DFT results

ordered Hf0.5Ti0.5Si2 [F222] by DFT-PBE -> lattice parameter a 4.948 Å, unit cell dimension b 8.484 Å, lattice parameter c 8.765 Å, volumetric mass density 6.113 g/cm³, average nearest-neighbor distance 2.598 Å, minimum nearest-neighbour distance 2.580 Å
SnSi2O6 [C2/c], (001) surface, 7.7 Å film by DFT-PBE -> WF 7.43 eV
WCo3 (111) [Pm-3m], 8.3 Å film by revPBE -> calculated band gap Eg 0.00 eV
MgTe, (10-10) slab, about 7 Å thick, with S for the outermost Te by PBE+D3(BJ) -> calculated band gap Eg 1.49 eV
ordered Na0.5Li0.5AlO2 [C2/m] by HSE06@PBE -> calculated smallest direct gap 7.437 eV
TiSnS4 [P2/m], two-dimensional crystal, 4 layers by PBE+D3(BJ) -> WF 6.26 eV
TiO2(B) [C2/m], (100) surface, 11.8 Å film by DFT-PBE -> ionization energy 7.51 eV; vs observed: TiO2 (anatase, I41/amd): ionisation energy = 7.3 eV (valence band maximum relative to vacuum)
FeB-type TiSi (010), 3.6 Å film by DFT-PBE -> WF 4.28 eV
InGa2Sb3 [Cm] by DFT-PBE -> lattice parameter a 7.789 Å, unit cell dimension b 13.47 Å, lattice parameter c 4.484 Å, volumetric mass density 5.346 g/cm³, average nearest-neighbor distance 2.718 Å, average distance d_avg from In to the 4 nearest atoms 2.853 Å
TiVGe2Si2 [F222] by DFT-PBE -> mean atomic volume 14.4 Å^3/atom
WVS4 [P-6m2], neutral S vacancy (next to 3 W), 24-atom cell, from the pure elements by DFT (LDA) (remark: doubtful: it includes the strain energy of another functional's geometry) -> defect formation energy 3.90 eV
W2Mo (001) [I4/mmm], 14.2 Å film by EAM (force field) -> surface energy 3.21 J/m2
HfTi2VO8 [Pm], neutral vacancy on the titanium sublattice (v_Ti) (site 1 of 2), 24-atom cell by WC (remark: doubtful) -> calculated largest gap near EF 0.837 eV
Sc3TaO7 [C2221] by DFT-PBE -> mean atomic volume 12.0 Å^3/atom
WC-type MoN (11-20), 5.7 Å film by DFT-PBEsol (remark: doubtful: it includes the strain energy of another functional's geometry) -> surface energy 2.20 J/m2
ordered SnS0.5Se0.5 (100) [Pmn21], 4.1 Å film by DFT-PBEsol (remark: doubtful: it includes the strain energy of another functional's geometry) -> surface energy 0.31 J/m2